Bi1 Br1 Ca1 O2 (I4mm, tetragonal) by DFT-r2SCAN -> static dielectric constant 17.1
Be1 Li1 Sb1 (P6_3mc, hexagonal) by DFT-r2SCAN -> static dielectric constant 16.9
Ba1 La2 O5 Zn1 (I4/mcm, tetragonal) by DFT-r2SCAN -> static dielectric constant 31.0; vs measured: static permittivity 20.3 (ceramic, microwave frequency)
Ba1 K1 O4 V1 (Pnma, orthorhombic) by DFT-r2SCAN -> static dielectric constant 11.2
Bi1 Li1 Se2 (P3m1, trigonal) by DFT-r2SCAN -> static dielectric constant 41.4
Cu1 Na1 S2 Te1 Th1 (Cmcm, orthorhombic) by DFT-r2SCAN -> static dielectric constant 13.2
Bi1 S3 Sb1 (R3m, rhombohedral) by DFT-r2SCAN -> static dielectric constant 119.6
α-OsP4 (P2_1/c, monoclinic) by DFT-r2SCAN -> static dielectric constant 19.6
Bi1 Rb2 Sb1 Te4 (P2/m, monoclinic) by r2SCAN+rVV10 -> static dielectric constant 41.8
Ag2 Br4 Pb1 (Cmmm, orthorhombic) by DFT-r2SCAN -> static dielectric constant 17.4
Co1 P2 (P2_1/c, monoclinic) by DFT-PBEsol -> static dielectric constant 33.5
TlAgTiTe3 (P21/m) by DFT-r2SCAN -> static dielectric constant 43.1